First-principles data

We ran r²SCAN on Ti migration by the vacancy mechanism in cubic Sc2O3 (space group Ia-3) (path: the lowest for long-range travel, on Sc's site, paired with a vacancy of Sc, charge -2) (remark: a rival form or path lies close; not checked against measurements) and found that its migration energy E_m at ΔV/V_0 = -1.5% (hydrostatic) is 2.988 eV, its migration energy E_m at ΔV/V_0 = +1.5% (hydrostatic) is 2.803 eV, its migration energy at -2% biaxial strain in the (001) plane for the most favorable orientation is 2.830 eV, its migration energy at +2% biaxial strain in the (001) plane for the most favorable orientation is 2.374 eV, its migration energy at -1% strain under uniaxial stress along [110], most favorable orientation is 2.900 eV and its migration energy at +1% strain under uniaxial stress along [110], most favorable orientation is 2.790 eV.
When migration of the vanadium interstitial in disilicon dinitride oxide (space group #36) (path: the lowest for long-range travel along one line, charge +2) is calculated with r²SCAN (remark: a rival form or path lies close; the supercell may bias an open shell's anisotropy; not checked against measurements), the migration energy E_m at ΔV/V_0 = -1.5% (hydrostatic) is 0.810 eV, the migration energy E_m at ΔV/V_0 = +1.5% (hydrostatic) is 0.606 eV, the migration barrier E_m (ε_biaxial = -2%, (001) plane) is 0.947 eV, the migration barrier E_m (ε_biaxial = +2%, (001) plane) is 0.516 eV, the migration barrier E_m, uniaxially stressed along [100] to -1% strain is 0.693 eV and the migration barrier E_m, uniaxially stressed along [100] to +1% strain is 0.715 eV.
We ran r²SCAN on migration of the Ar interstitial in magnesium oxide (path: the lowest for long-range travel, charge 0) (remark: a rival form or path lies close; not checked against measurements) and found that its migration energy E_m at ΔV/V_0 = -1.5% (hydrostatic) is 0.510 eV, its migration energy E_m at ΔV/V_0 = +1.5% (hydrostatic) is 0.470 eV, its migration energy at -2% biaxial strain in the (001) plane for the most favorable orientation is 0.052 eV, its migration energy at -1% strain under uniaxial stress along [110], most favorable orientation is 0.407 eV and its migration energy at +1% strain under uniaxial stress along [110], most favorable orientation is 0.273 eV.